First-principles data

## AsSe₂ (C2/m), (31-2) face, top layer Se, then Se and Se, from the bulk band edges
HSE06 results
ionization energy: 5.12 eV

## alpha-quartz GeO₂, sulfur atom occupying an oxygen lattice site (SO), Δμ at the growth limit of lowest defect ΔH_f
r2SCAN with HSE06 band edges results
remark: further charges may be stable
formation energy with Fermi level in mid gap: 0.80 eV

## Cs3Al2Sb3 (P21/m), interstitial Al, in the growth that favours it most
r2SCAN+rVV10 with HSE06 band edges results
formation energy with Fermi level at valence band top (charge +2): 1.18 eV
formation energy with Fermi level at valence band top (charge +1): 1.36 eV
formation energy with Fermi level at valence band top (charge 0): 2.28 eV
formation energy with Fermi level at valence band top (charge -1): 3.92 eV

## Pd₂PbBi (Cm), (001) face, top layer Bi, then Pd
r2SCAN results
work function: 4.22 eV

## epsilon-Ag₃Sn, Ta at infinite dilution
r2SCAN results
remark: it replaces Ag; with a chemical potential of 0.0 eV for the replaced atom
heat of solution from its element: 1.47 eV

## cubic AlP, aluminum-on-phosphorus antisite defect (AlP), Δμ at the growth limit of lowest defect ΔH_f
r2SCAN with HSE06 band edges results
remark: further charges may be stable
formation energy with Fermi level in mid gap: 3.42 eV

## Mg2SiO4 (Cmc21), Mg vacancy, site 4a at 0 0.36 0.17, in the growth that favours it most
r2SCAN with HSE06 band edges results
formation energy with Fermi level in mid gap: -0.77 eV

## CdZnTe₂ (P-4m2), tellurium-on-cadmium antisite defect (TeCd)
HSE06 results
remark: further charges may be stable
transition level above valence band (+2/+1): 0.16 eV
transition level below conduction band (+2/+1): 1.66 eV
transition level above valence band (+1/0): 0.41 eV
transition level below conduction band (+1/0): 1.41 eV
transition level above valence band (0/-2): 1.47 eV
transition level below conduction band (0/-2): 0.35 eV

## Ta (Im-3m), vacancy-mediated copper diffusion on the tantalum sublattice, bcc
r2SCAN results
migration barrier (in all three dimensions): 1.16 eV
top of the highest hop in which the guest moves: 1.16 eV
activation energy of diffusion: 3.84 eV
vacancy formation energy: 3.05 eV
solute-vacancy binding energy (positive if they attract): 0.36 eV

## MgHg₂Cd₂Te₅ (I-4m2), tellurium vacancy (VTe), Wyckoff 2c, x = 0, y = 0.5, z = 0.25
DD-RSH-CAM results
transition level above valence band (+2/0): 0.81 eV
transition level below conduction band (+2/0): 0.57 eV
transition level above valence band (0/-2): 1.34 eV
transition level below conduction band (0/-2): 0.04 eV

## MnNbVSe₄ (Cm), (20-1) face, top layer Se, then Se and V and, on the other side, top layer Se, then Se and Nb
r2SCAN results
mean surface energy: 0.32 J/m²
mean tensile surface stress averaged over directions: 1.0 N/m

## Si₅O(PO₄)₆ (R-3), nitrogen atom occupying an oxygen lattice site (NO), Wyckoff position 18f (0.02, 0.82, 0.41)
r2SCAN with HSE06 band edges results
transition level above valence band (+1/0): 0.13 eV
transition level below conduction band (+1/0): 7.71 eV
transition level above valence band (0/-1): 2.63 eV
transition level below conduction band (0/-1): 5.21 eV